initially bare Pt(111), after adsorbing 3.7 O per nm² (0.80 nm² cell) was studied in r2SCAN+rVV10 (remark: from a provisional projection; r2SCAN+rVV10's magnetism here may be an artefact), where its ICOHP_avg(O–Pt) for fcc-hollow O adatoms each bound to 3 Pt equals -3.21 eV and its mean ICOBI bond order of the O–Pt bonds of an fcc-site O adatom bonded to 3 Pt equals 0.43.